Calculated properties

r²SCAN run on rhombohedral perovskite BiAlO3 finished: shear modulus = 72 GPa, Young's modulus = 183 GPa
r²SCAN run on tetragonal ZnScGaS4 (I-4, tetragonal) finished: shear modulus = 18 GPa, Young's modulus = 47 GPa